First-principles data

Compound & Space group & System & Method & E$_{vac}$ − E$_{F}$ [eV] \\
\hline
Nb5N6 & P63/mcm & (10-10) surface, ending in NbN2 over Nb2N2 & r2SCAN meta-GGA & 3.77 \\
cubic Ir$_{3}$Ba$_{2}$O$_{9}$ (110) & I23 & outermost layer O, subsurface O and Ir & r2SCAN meta-GGA & 4.71 \\
monoclinic InCu$_{2}$SeS$_{2}$ (010) & Cc & outermost layer CuS, subsurface InSe & r2SCAN meta-GGA & 5.62 \\
tetragonal VZrGe (101) & I4/mmm & outermost layer half a plane of Zr, subsurface V & r2SCAN meta-GGA & 3.57 \\
orthorhombic AlNi$_{3}$Y$_{4}$ (001) & Pmm2 & outermost layer Y, subsurface Ni, Ni, Y and Y & r2SCAN meta-GGA & 2.78 \\
Mn3NiIr4 & Pmmm & (010) surface, ending in Mn2Ir2 over MnNiIr2 & r2SCAN meta-GGA & 4.91 \\
Ca5MgZn2 & I4/mcm & (110) surface, ending in Zn over Ca4Zn2 & r2SCAN meta-GGA & 3.31 \\
D03 GaFe$_{3}$ (111) & - & outermost layer half a plane of Fe, subsurface Fe and Fe & r2SCAN meta-GGA & 3.93 \\
orthorhombic SnPdEr (001) & Pnma & outermost layer Er, subsurface PdSn & r2SCAN meta-GGA & 3.32 \\
trigonal In$_{3}$La$_{9}$C$_{2}$ (0001) & P$\bar{3}$m1 & outermost layer La$_{3}$In, subsurface C & r2SCAN meta-GGA & 3.21 \\
L12 AlFe$_{3}$ (100) & Pm$\bar{3}$m & outermost layer FeAl, subsurface 2 Fe & r2SCAN meta-GGA & 4.59 \\
tetragonal AuFe$_{2}$MnN (100) & P4/mmm & outermost layer FeAu, subsurface MnFeN & r2SCAN meta-GGA & 4.65 \\